Compound, Symmetry, Case, Method, Remark, Result, experiment
rhombohedral Ga2Al2PAs3, "R3m, no. 160", -, AM05, -, calculated widest gap near the Fermi level 1.365 eV; calculated gap between filled and empty levels 1.365 eV, -
tetragonal AlCu, "P4/mmm, no. 123", "neutral H interstitial (H_i), 32-atom cell, Al-rich", PET-MAD-S 1.6 (machine-learned potential), doubtful: it relaxed to a cell whose proportions differ from the given one's by over 8%, defect formation energy 1.09 eV, -
rhombohedral BAlP2(11-20), "R3m, no. 160", 3.5 Å film, PBE+D3, doubtful: it includes the strain energy of another functional's geometry, surface energy 0.69 J/m2, -
RhCo2, -, "(001)-oriented slab, about 12 Å thick ({110} on the underlying cubic axes), with Pt for the outermost Co", GGA-PBE, -, net moment 0.98 μB/atom, -
hexagonal SiSn(0001), "P-6m2, no. 187", "13.9 Å film, hydrogen-capped", HSE06@PBE, -, calculated band gap 0.82 eV, -
trigonal CSi3(11-20), "P3m1, no. 156", 5.1 Å film, PBE+D3(BJ), doubtful: it includes the strain energy of another functional's geometry, surface energy 1.19 J/m2, -
orthorhombic HfTiN(010), "Cmmm, no. 65", 15.1 Å film, GGA-PBE, -, surface energy 2.58 J/m2, -
Au, Im-3m, "(110) surface, 4.6 Å film", PBE+D3(BJ), doubtful: it includes the strain energy of another functional's geometry, surface energy 1.35 J/m2, Au (Fm-3m): mean surface energy 1.41 J/m² (near melting point)
orthorhombic SrPbZrTiO6, "Pmm2, no. 25", -, GGA-PBE, -, calculated band gap 2.44 eV, -
rhombohedral In4NP2As, "R3m, no. 160", "neutral In vacancy (V_In) (next to 1 N), 32-atom cell, from the pure elements", PW91, doubtful: it includes the strain energy of another functional's geometry, defect formation energy 3.61 eV, -
trigonal TaWN2(11-20), "P3m1, no. 156", 6.1 Å film, GGA-PBEsol, -, ionization energy 3.93 eV, -
tetragonal LaSi2TaO8, "I-4m2, no. 119", -, HSE, -, calculated band gap 4.63 eV, -